First-principles data

| Crystal | Space group | System | Functional | Remark | Calculated electronic band gap [eV] | measured |
|---|---|---|---|---|---|---|
| Nb-Fe-Au compound NbFe4Au | F-43m | same cell size and shape as ZrFe4Au | PBEsol+DMFT | - | 0.00 | - |
| hafnium platinum silicide HfPtSi | P63mc | - | SCAN+rVV10 | - | 0.00 | - |
| Na2YBiTe4 | P2/m | -1% biaxial strain in the (100) plane | GW (G₀W₀@r²SCAN) | - | 2.21 | - |
| rock-salt GaN | Fm-3m | -2% uniaxial strain along [001] | MVS | - | 1.86 | unstrained GaN (adamantine): band gap 3.4 eV (300 K) |
| Ta2Cs2TeSSe4 | P1 | same cell size and shape as Cs2V2TeSSe4 | r²SCAN-L | - | 0.00 | - |
| NbSrSbO6 | P312 | - | HSE03 | - | 4.06 | - |
| CGe2Si5 | I-42m | - | r²SCAN50 | - | 2.78 | - |
| zirconium palladium hydride Zr2PdH2 | I4/mmm | - | HISS | doubtful: it relaxed to a cell whose proportions differ from the given one's by over 8% | 0.00 | - |
| In4NSbAs2 | Pm | - | HSE06 | - | 0.00 | - |
| vanadium chromium boride VCrB2 | Amm2 | under 10 GPa pressure | optB86b-vdW | - | 0.00 | - |
| Sc-Ir-Ga-Al compound Sc3IrGa2Al3 | P-62m | - | WC | - | 0.00 | - |
| Al2Au2SeS3 | C2 | - | r2SCAN | - | 2.24 | - |